DFT results

[r2SCAN meta-GGA] Au2ZnSb in R-3m, #166, 121Sb Mössbauer spectrum: isomer shift against InSb (Sb) = -3.08 mm/s, quadrupole coupling (Sb) = -3.68 mm/s, field gradient Vzz (Sb) = 8.40 ×10²¹ V/m², field gradient's asymmetry (Sb) = 0.00
[HSE06 hybrid DFT] phosphorus in Pm, #6: theoretical band gap = 1.69 eV [measured: P (black phosphorus, Cmce): band gap 0.3 eV (direct)]
[r2SCAN+rVV10] K2SrCeTe4 in P2/m, #10: hole mass (along b) = 0.63 m_e, hole mass (at 10° from the normal to the bc plane) = 1.3 m_e, hole mass (at 10° from c) = 4.0 m_e
[r2SCAN meta-GGA] W3Al4Ge2 in C2: volume = 15.0 Å³ per atom
[r2SCAN meta-GGA] La2NiPdSi4 in Amm2 (remark: metallic, and in good metals electrons carry most of the heat): bulk over shear modulus = 1.78, longitudinal sound speed = 5.68 km/s, transverse sound speed = 3.21 km/s, mean sound speed = 3.57 km/s, Debye temperature = 400 K, minimum lattice thermal conductivity = 0.95 W/(m K)
[r2SCAN meta-GGA] Sr2NiSi3 in Fmmm, #69: nearest neighbours (Ni–Si) = 2.26 Å, nearest neighbours (Sr–Si) = 3.28 Å
[r2SCAN+rVV10] CsNaAgAs in P2_1/m, #11: hole mass (along a) = 1.1 m_e, hole mass (along b) = 2.2 m_e, hole mass (normal to the ab plane) = 11 m_e
[r2SCAN meta-GGA] LaCu3Pd4O12 in Im-3, #204 (remark: metallic, and in good metals electrons carry most of the heat): bulk over shear modulus = 3.44, longitudinal sound speed = 6.27 km/s, transverse sound speed = 2.87 km/s, mean sound speed = 3.24 km/s, Debye temperature = 437 K, minimum lattice thermal conductivity = 1.4 W/(m K)
[r2SCAN+rVV10] SrCa2LaSe4 in P2/m, #10: electrons per atom (filled shells, La 5d) = 2.1, electrons per atom (filled shells, La 4f) = 0.2, band centre from the Fermi level (filled shells, La 4f) = -3.33 eV, electrons per atom (filled shells, Se 4p) = 5.1, band centre from the Fermi level (filled shells, Se 4p) = -4.23 eV
[r2SCAN+rVV10] Ba2CuAsP in Cmc2_1, #36: mean Bader charge (Ba) = 1.31 e, mean Bader charge (Cu) = 0.01 e, mean Bader charge (As) = -1.32 e, mean Bader charge (P) = -1.31 e
[r2SCAN meta-GGA] LaMg5 in P6/mmm, #191: formation energy = -0.08 eV per atom
[r2SCAN meta-GGA] ZrNi5Sb in P4/mmm: theoretical band gap = 0.00 eV